DFT results

Task: estimate the r²SCAN-D4//ωB97X-D3(BJ) result for electron-impact dissociative attachment of GeCl2I gas forming GeCl2 and I⁻ (remark: not checked against measurements).
Answer: minimum energy thermochemically required for the reaction at 0 K -2.01 eV

Task: estimate the B2GP-PLYP-D3(BJ)//ωB97X-D3(BJ) result for the gas-phase ion-pair formation e⁻ + SiMe(NHMe) → Si(NHMe)⁺ + CH3⁻ + e⁻ (remark: not checked against measurements).
Answer: minimum energy thermochemically required for the reaction at 0 K 9.66 eV

Task: estimate the ωB97M-V//ωB97X-D3(BJ) result for the gas-phase dissociative ionization e⁻ + GeF4(thf) → GeF4 + THF⁺ + 2 e⁻ (thf: tetrahydrofuran) (remark: not checked against measurements).
Answer: minimum energy thermochemically required for the reaction at 0 K 9.85 eV

Task: estimate the B2GP-PLYP-D3(BJ)//ωB97X-D3(BJ) result for the gas-phase dissociative electron attachment e⁻ + SnPhCl3 → SnPhCl2 + Cl⁻ (remark: not checked against measurements).
Answer: minimum energy thermochemically required for the reaction at 0 K 0.19 eV

Q: What does B2GP-PLYP-D3(BJ)//ωB97X-D3(BJ) give for the gas-phase dissociative electron attachment e⁻ + iPr-fmd → (CH3)2CHNCHN⁻ + iPr (parent molecule: the neutral radical of the N,N'-diisopropylformamidinato ligand) (remark: not checked against measurements)?
A: The minimum energy thermochemically required for the reaction at 0 K is 1.21 eV.

Q: What does PBE0-D3(BJ)//ωB97X-D3(BJ) give for dissociative ionization of gaseous PbI4 into PbI3 + I⁺ + 2 e⁻ by electron impact (remark: not checked against measurements)?
A: The minimum energy thermochemically required for the reaction at 0 K is 11.92 eV.

Task: estimate the B2GP-PLYP-D3(BJ)//ωB97X-D3(BJ) result for dissociative ionization of gaseous BFI into BF + I⁺ + 2 e⁻ by electron impact (remark: not checked against measurements).
Answer: minimum energy thermochemically required for the reaction at 0 K 11.59 eV

Q: What does ωB97M-V//ωB97X-D3(BJ) give for the gas-phase dissociative ionization e⁻ + AlMeI → AlI + CH3⁺ + 2 e⁻ (remark: not checked against measurements)?
A: The minimum energy thermochemically required for the reaction at 0 K is 11.14 eV.

Task: estimate the B2GP-PLYP-D3(BJ)//ωB97X-D3(BJ) result for electron-impact ion-pair formation from gas-phase RuI3 giving RuI2⁺ and I⁻ (remark: not checked against measurements; a ground state's spin is unsure).
Answer: minimum energy thermochemically required for the reaction at 0 K 7.52 eV

Task: estimate the CCSD(T)//ωB97X-D3(BJ) result for the gas-phase ion-pair formation e⁻ + nBu → 1-C4H8⁺ + H⁻ + e⁻ (parent molecule: butyl radical) (remark: not checked against measurements).
Answer: minimum energy thermochemically required for the reaction at 0 K 10.22 eV

Task: estimate the B2GP-PLYP-D3(BJ)//ωB97X-D3(BJ) result for the gas-phase electron–SiOI2 collision process yielding the SiOI⁺ fragment ion, a neutral I atom and 2 free electrons (remark: not checked against measurements).
Answer: minimum energy thermochemically required for the reaction at 0 K 11.34 eV

Task: estimate the B2GP-PLYP-D3(BJ)//ωB97X-D3(BJ) result for dissociative ionization of gaseous CHBr3 into CHBr2 + Br⁺ + 2 e⁻ by electron impact (remark: this method's mean absolute error is over its lab check's limit).
Answer: minimum energy thermochemically required for the reaction at 0 K 14.17 eV

Task: estimate the PBE0-D3(BJ)//ωB97X-D3(BJ) result for dissociative ionization of gaseous PdCl2 into PdCl + Cl⁺ + 2 e⁻ by electron impact (remark: not checked against measurements).
Answer: minimum energy thermochemically required for the reaction at 0 K 15.34 eV

Task: estimate the CCSD(T)//ωB97X-D3(BJ) result for the reaction BO(OH)(g) + e⁻ → BO⁺(g) + OH(g) + 2e⁻ (remark: not checked against measurements).
Answer: minimum energy thermochemically required for the reaction at 0 K 19.08 eV

Q: What does CCSD(T)//ωB97X-D3(BJ) give for the gas-phase dissociative electron attachment e⁻ + ReO(OMe) → Re(OMe) + O⁻ (remark: not checked against measurements; some of this molecule's thresholds have a large triples correction)?
A: The minimum energy thermochemically required for the reaction at 0 K is 5.65 eV.

Task: estimate the r²SCAN-D4//ωB97X-D3(BJ) result for F atom elimination from AlFI2 upon gas-phase electron capture to leave the AlI2⁻ anion (remark: not checked against measurements).
Answer: minimum energy thermochemically required for the reaction at 0 K 3.90 eV

Task: estimate the ωB97M-V//ωB97X-D3(BJ) result for the gas-phase electron–YCl3(NH3) collision process yielding the YCl2(NH3)⁺ fragment ion, a neutral Cl atom and 2 free electrons (remark: not checked against measurements).
Answer: minimum energy thermochemically required for the reaction at 0 K 11.28 eV

Q: What does ωB97M-V//ωB97X-D3(BJ) give for gas-phase OH⁺ formation via e⁻ + La(OH)2 → La(OH) + OH⁺ + 2e⁻ (remark: not checked against measurements)?
A: The minimum energy thermochemically required for the reaction at 0 K is 18.10 eV.

Q: What does ωB97M-V//ωB97X-D3(BJ) give for the gas-phase dissociative electron attachment e⁻ + MeOCH2CH2OMe → CH3OCH2CH2 + OCH3⁻ (parent molecule: 1,2-dimethoxyethane) (remark: not checked against measurements)?
A: The minimum energy thermochemically required for the reaction at 0 K is 2.07 eV.

Task: estimate the r²SCAN-D4//ωB97X-D3(BJ) result for the gas-phase ion-pair formation e⁻ + BF3(PMe3) → BF2(PMe3)⁺ + F⁻ + e⁻ (remark: not checked against measurements).
Answer: minimum energy thermochemically required for the reaction at 0 K 8.46 eV

Task: estimate the r²SCAN-D4//ωB97X-D3(BJ) result for dissociative ionization of gaseous C2Cl4 into CCl2CCl + Cl⁺ + 2 e⁻ by electron impact (parent molecule: tetrachloroethylene).
Answer: minimum energy thermochemically required for the reaction at 0 K 16.68 eV

Task: estimate the ωB97M-V//ωB97X-D3(BJ) result for the gas-phase dissociative electron attachment e⁻ + ZrCl4(NCMe) → ZrCl3(NCMe) + Cl⁻ (NCMe: acetonitrile) (remark: not checked against measurements).
Answer: minimum energy thermochemically required for the reaction at 0 K 1.05 eV

Q: What does r²SCAN-D4//ωB97X-D3(BJ) give for the gas-phase dissociative ionization e⁻ + OsCp → Os + Cp⁺ + 2 e⁻ (remark: not checked against measurements; a structure keeps a stray imaginary mode)?
A: The minimum energy thermochemically required for the reaction at 0 K is 11.69 eV.

Task: estimate the PBE0-D3(BJ)//ωB97X-D3(BJ) result for fragmentation of the vapor-phase tetrahydrofuran complex NiCl2(C4H8O) on electron capture into Cl⁻ and NiCl(C4H8O) (thf: tetrahydrofuran) (remark: not checked against measurements).
Answer: minimum energy thermochemically required for the reaction at 0 K -0.12 eV

Q: What does CCSD(T)//ωB97X-D3(BJ) give for the gas-phase dissociative electron attachment e⁻ + CuHCl → CuH⁻ + Cl (remark: not checked against measurements)?
A: The minimum energy thermochemically required for the reaction at 0 K is 1.98 eV.

Q: What does ωB97M-V//ωB97X-D3(BJ) give for the gas-phase dissociative ionization e⁻ + SO2Br → SO2⁺ + Br + 2 e⁻ (remark: not checked against measurements)?
A: The minimum energy thermochemically required for the reaction at 0 K is 12.27 eV.

Q: What does ωB97M-V//ωB97X-D3(BJ) give for the gas-phase dissociative electron attachment e⁻ + MoCl3I → MoCl2I⁻ + Cl (remark: not checked against measurements)?
A: The minimum energy thermochemically required for the reaction at 0 K is 0.61 eV.

Q: What does ωB97M-V//ωB97X-D3(BJ) give for the gas-phase dissociative ionization e⁻ + ZnEt2(NHMe2) → ZnEt(NHMe2)⁺ + C2H5 + 2 e⁻ (remark: not checked against measurements)?
A: The minimum energy thermochemically required for the reaction at 0 K is 7.62 eV.

Task: estimate the B2GP-PLYP-D3(BJ)//ωB97X-D3(BJ) result for dissociative ionization of gaseous IrH(PF3)4 into Ir(PF3)4 + H⁺ + 2 e⁻ by electron impact (remark: not checked against measurements).
Answer: minimum energy thermochemically required for the reaction at 0 K 17.10 eV

Task: estimate the ωB97M-V//ωB97X-D3(BJ) result for the reaction CF3CO(g) + e⁻ → CF3⁺(g) + CO(g) + 2e⁻ (parent molecule: trifluoroacetyl radical) (remark: not checked against measurements).
Answer: minimum energy thermochemically required for the reaction at 0 K 9.18 eV

Q: What does CCSD(T)//ωB97X-D3(BJ) give for Cl atom elimination from LaCl2Br upon gas-phase electron capture to leave the LaClBr⁻ anion (remark: not checked against measurements)?
A: The minimum energy thermochemically required for the reaction at 0 K is 3.79 eV.

Q: What does B2GP-PLYP-D3(BJ)//ωB97X-D3(BJ) give for dissociative ionization of gaseous NbCl5 into NbCl4 + Cl⁺ + 2 e⁻ by electron impact (remark: not checked against measurements)?
A: The minimum energy thermochemically required for the reaction at 0 K is 15.89 eV.